Computed values

r2SCAN on r2SCAN+rVV10 geometries gives intact adsorbed octafluorocyclobutane on amorphous Al2O3 with 7.2 OH per nm² (coverage 0.90 per nm²) (remark: one small patch, and a learned potential made the glass; the surface is metastable, as it has a lower form; a bond of the surface opens) a shift of the vacuum level by the adsorbate (relative to the adsorbate-free surface) of 0.03 eV. PBEsol ΔSCF on r2SCAN+rVV10 geometries gives a C atom (bonded to 3 H and C; C-C 1.53 Å; one of 3 alike) of intact adsorbed Hf(NEtMe)4 on F-terminated α-cristobalite SiO2(101) (4.9 F/nm²) (adsorbed at an areal density of 0.61/nm²) (remark: not checked against measurements) a core-level C 1s binding-energy shift (relative to C bonded to 3 H and C in gaseous Hf(NEtMe)4) of 0.51 eV. HISS gives an O vacancy near the interface of amorphous La2O3 on amorphous HfO2 (0.5 Å into the amorphous La2O3 from interface 1, at a site bonded to 1 Hf + 3 La) (remark: one site in one model; the same calculation in HSE06 missed its lab check) an effective correlation energy U (charge 0) of 0.69 eV and an effective correlation energy U (charge -1) of 0.28 eV. HSE06 hybrid DFT gives the Al_Si-F_O associate in tetragonal hafnium(IV) silicate (I41/amd, #141) (charge +1, spin 1/2, about C1 symmetry, nucleus: O with 1 Si at 1.63 Å and 2 Hf at 2.11 to 2.32 Å, 2.79 Å from the atom with the most spin) an isotropic ¹⁷O hyperfine coupling a of -5.09 MHz, an axial ¹⁷O hyperfine coupling b (A∥ = a + 2b) of -6.36 MHz, a quadrupole coupling eQVzz/h of ¹⁷O of 2.98 MHz, a field-gradient asymmetry η of 0.86, a net spin on the atom (in its Voronoi cell) of 0.034 electrons and a net s spin on the atom (in its PAW sphere) of 0.001 electrons. RPBE//rev-vdW-DF2 predicts that the reaction Al(Me-amd)(C2H5)2* → Al(Me-amd)(C2H5)* + C2H5* on Al/Cu-terminated θ-CuAl2(101) (Me-amd: N,N'-dimethylacetamidinate) (remark: this method puts whole depositions too far uphill) has a reaction energy (each species adsorbed separately) of -0.35 eV. r2SCAN meta-GGA gives H-free amorphous silicon oxycarbide (9% C) with one extra Mg atom (EF = (E_VBM + E_CBM)/2) (remark: not checked against measurements; the glass is a bond-switching model; no lower charge was tried) a most stable charge state of 0.00 e. LAK on r2SCAN geometries predicts that an O atom (bonded to 3 Ga at 1.86 to 1.88 Å) (the highest in coupling of 3 such) in amorphous indium gallium oxide with an atomic In:Ga ratio of 1:5 (quenched, defect-free, sample ID 4) (remark: such values missed their lab check; a learned potential made the glass) has a quadrupole coupling C_Q of ¹⁷O of 6.31 MHz. HSE06 hybrid DFT predicts that Ti on Hf's site next to a vacancy of O in HfO2 (Pca21) (charge +1, spin 1/2, on the O site with 4 Hf at a mean 2.18 Å, about C1 symmetry, nucleus: O with 2 Hf at 2.03 to 2.09 Å and 1 Ti at 2.04 Å, 2.04 Å from the atom with the most spin) (remark: the electron may be partly the host's own) has a principal ¹⁷O hyperfine value (smallest in size) of -2.33 MHz, a principal ¹⁷O hyperfine value (middle in size) of 4.28 MHz, a principal ¹⁷O hyperfine value (largest in size) of 4.77 MHz and a core-polarization part of the isotropic ¹⁷O hyperfine coupling of 0.36 MHz. RPBE on rescaled r2SCAN geometries gives the Ti-N pair (Ti on Al's site and interstitial N) in RuAl (Pm-3m) (CsCl type structure, 108-site supercell) (remark: not checked against measurements; only an order of magnitude, with no vibrational entropy) a log10 of the equilibrium pairing constant (the pairs' concentration over the product of the lone atoms', all per host atom, in dilute solution at 100 °C) of 6.0 and a log10 of the equilibrium pairing constant (the pairs' concentration over the product of the lone atoms', all per host atom, in dilute solution at 400 °C) of 3.6. r2SCAN on HSE06 geometries gives the Li_Mg-N_O associate in periclase (magnesium monoxide) (charge +1, spin 1/2, about C1 symmetry, nucleus: O with 5 Mg at 2.02 to 2.07 Å and 1 Li at 2.30 Å, 2.73 Å from the atom with the most spin) (remark: this charge is never the stable one; in a test radical the isotropic part was over 25% off the all-electron value) an isotropic ¹⁷O hyperfine coupling a of -5.82 MHz and an axial ¹⁷O hyperfine coupling b (A∥ = a + 2b) of -5.31 MHz. ωB97X-V predicts that the transition state of the gas-phase silylation WOF4 + SiH2Cl2 → WO(SiHCl2)F3 + HF (singlet path) has a H-F distance (forming bond) of 1.20 Å and a H-F Mayer bond order (forming bond) of 0.38. DFT (PBEsol) gives Ta diffusion along the Σ3(111)[1-10] symmetric tilt GB in fcc Cu (remark: the same calculation in r2SCAN missed its lab check) a migration barrier of the pair of substitutional Ta and a vacancy on Cu sites (along [1-10]) of 0.75 eV and a migration barrier of the pair of substitutional Ta and a vacancy on Cu sites (along [11-2]) of 0.75 eV. r2SCAN+rVV10//rev-vdW-DF2 predicts that SiHCl2 adsorbed on the Si-terminated TaSi2(10-12) surface pre-covered by 9.2 Cl nm⁻² (cell cross-section 1.53 nm^2) (remark: the same calculation in rev-vdW-DF2 missed its lab check on clean surfaces; the surface itself rearranges; the layer rearranges into a higher form than its reference, and a lower one may exist; an adsorbed state may be short-lived; the layer has a lower arrangement that the search missed; may include a further rebuilding of the surface; the layer is metastable) has a formation energy (against HCl(g), SiH4(g) and H2(g)) of -0.96 eV and a change in adsorption energy from the clean surface (positive if weaker) of 1.61 eV. transition-state theory on PBEsol predicts that a Re adatom on Al(111) (remark: the same calculation in r2SCAN+rVV10 missed its lab check on barriers; the adatom is metastable, as it's lower once it enters or rearranges the surface; functionals disagree on its spin; the prefactor is assumed, and may be tenfold off) has a rate per path of hopping in the easiest direction (25 °C) of 7.4e+08 s⁻¹, a rate per path of hopping in the easiest direction (100 °C) of 5.7e+09 s⁻¹, a rate per path of hopping in the easiest direction (250 °C) of 6.3e+10 s⁻¹ and a rate per path of hopping in the easiest direction (400 °C) of 2.6e+11 s⁻¹. rev-vdW-DF2//r2SCAN+rVV10 predicts that the ligand transfer O* + SOF2 → O-SOF* + F*, which hands F to a top Zn atom (originally bonded to 3 O) on clean (10-10) facet of wurtzite-structure ZnO (1.34 nm^2 surface supercell) (remark: not checked against measurements) has an adsorption energy before reaction (negative if bound) of -0.77 eV and a reaction energy (from the separated reactants to the product) of -1.86 eV. B3LYP-D4/C-PCM gives the reaction of H3PO4 with Si(OH)F2–OSiH3 (model compound for SiO2) that cleaves the Si–O linkage in aqueous solution (1 extra explicit H2O, etchant concentration 1 mol/L, stepwise via adduct) (remark: this method missed its lab check) a Gibbs energy rise at 25 °C (between the two points that set ωB97M-V's barrier) of 49.4 kJ/mol.